r2SCAN + SOC gives triclinic C10H10FNO3S [P-1] a valence spin splitting of 0.00 meV, a valence spin splitting coefficient α of 0.00 eV Å, a conduction spin splitting of 0.00 meV and a conduction spin splitting coefficient α of 0.00 eV Å.

r2SCAN + SOC predicts that monoclinic C18H18O6Zn [C2] has a valence spin splitting of 0.00 meV and a conduction spin splitting of 0.00 meV.

r2SCAN + SOC predicts that monoclinic TiZnAs2O6 [Pm] has a valence spin splitting of 0.00 meV and a conduction spin splitting of 23 meV.

r2SCAN + SOC predicts that triclinic C11H7NO2 [P-1] has a valence spin splitting of 0.00 meV, a valence spin splitting coefficient α of 0.00 eV Å, a conduction spin splitting of 0.00 meV and a conduction spin splitting coefficient α of 0.00 eV Å.

r2SCAN + SOC predicts that SnS [Cmcm] has a valence spin splitting of 0.00 meV, a valence spin splitting coefficient α of 0.00 eV Å, a conduction spin splitting of 0.00 meV and a conduction spin splitting coefficient α of 0.00 eV Å.

r2SCAN + SOC gives rhombohedral PbSiF6 [R-3m] a valence spin splitting of 0.00 meV, a valence spin splitting coefficient α of 0.00 eV Å, a conduction spin splitting of 0.00 meV and a conduction spin splitting coefficient α of 0.00 eV Å.

r2SCAN + SOC predicts that C15H10BrNO2 [Cc] has a valence spin splitting of 1 meV and a conduction spin splitting of 0.00 meV.

r2SCAN + SOC predicts that monoclinic C12H10N2 [Pc] has a valence spin splitting of 0.00 meV and a conduction spin splitting of 0.00 meV.

r2SCAN + SOC gives Li4Sc3SbS8 [R-3m] a valence spin splitting of 0.00 meV, a valence spin splitting coefficient α of 0.00 eV Å, a conduction spin splitting of 0.00 meV and a conduction spin splitting coefficient α of 0.00 eV Å.

r2SCAN + SOC predicts that orthorhombic La4SeS5 [Immm] has a valence spin splitting of 0.00 meV, a valence spin splitting coefficient α of 0.00 eV Å, a conduction spin splitting of 0.00 meV and a conduction spin splitting coefficient α of 0.00 eV Å.

r2SCAN + SOC gives tetragonal SrCsCl3 [P4/mbm] a valence spin splitting of 0.00 meV, a valence spin splitting coefficient α of 0.00 eV Å, a conduction spin splitting of 0.00 meV and a conduction spin splitting coefficient α of 0.00 eV Å.

r2SCAN + SOC predicts that monoclinic MoLaN3 [Pm] has a valence spin splitting of 0.00 meV, a conduction spin splitting of 0.00 meV and a conduction spin splitting coefficient α of 0.09 eV Å.

r2SCAN + SOC predicts that hexagonal WO3 [P63cm] has a valence spin splitting of 0.00 meV, a conduction spin splitting of 210 meV and a conduction spin splitting coefficient α of 0.88 eV Å.

r2SCAN + SOC predicts that CsBaAs3 [C2/m] has a valence spin splitting of 0.00 meV, a valence spin splitting coefficient α of 0.00 eV Å, a conduction spin splitting of 0.00 meV and a conduction spin splitting coefficient α of 0.00 eV Å.

r2SCAN + SOC predicts that H3PO4 [P21/c] has a valence spin splitting of 0.00 meV, a valence spin splitting coefficient α of 0.00 eV Å, a conduction spin splitting of 0.00 meV and a conduction spin splitting coefficient α of 0.00 eV Å.

r2SCAN + SOC predicts that RbAlF4 [P4/mbm] has a valence spin splitting of 0.00 meV, a valence spin splitting coefficient α of 0.00 eV Å, a conduction spin splitting of 0.00 meV and a conduction spin splitting coefficient α of 0.00 eV Å.

r2SCAN + SOC gives rhombohedral In3Tl2CsF12 [R-3m] a valence spin splitting of 0.00 meV, a valence spin splitting coefficient α of 0.00 eV Å, a conduction spin splitting of 0.00 meV and a conduction spin splitting coefficient α of 0.00 eV Å.

r2SCAN + SOC predicts that monoclinic SrXe3F18P2 [C2/m] has a valence spin splitting of 0.00 meV, a valence spin splitting coefficient α of 0.00 eV Å, a conduction spin splitting of 0.00 meV and a conduction spin splitting coefficient α of 0.00 eV Å.

r2SCAN + SOC gives orthorhombic SiO2 [Ama2] a valence spin splitting of 0.00 meV and a conduction spin splitting of 0.00 meV.

r2SCAN + SOC predicts that tetragonal Sc2Ba2O5 [P4/mmm] has a valence spin splitting of 0.00 meV, a valence spin splitting coefficient α of 0.00 eV Å, a conduction spin splitting of 0.00 meV and a conduction spin splitting coefficient α of 0.00 eV Å.

r2SCAN + SOC predicts that monoclinic C4H14Br4N2Pd [P21/c] has a valence spin splitting of 0.00 meV, a valence spin splitting coefficient α of 0.00 eV Å, a conduction spin splitting of 0.00 meV and a conduction spin splitting coefficient α of 0.00 eV Å.

r2SCAN + SOC predicts that Ba2Cd2O2SeS [P3m1] has a valence spin splitting of 0.00 meV, a conduction spin splitting of 0.00 meV and a conduction spin splitting coefficient α of 0.09 eV Å.

r2SCAN + SOC predicts that empressite (AgTe) has a valence spin splitting of 0.00 meV, a valence spin splitting coefficient α of 0.00 eV Å, a conduction spin splitting of 0.00 meV and a conduction spin splitting coefficient α of 0.00 eV Å.

r2SCAN + SOC predicts that orthorhombic C2H2AgClN2S2 [P212121] has a valence spin splitting of 0.00 meV and a conduction spin splitting of 0.00 meV.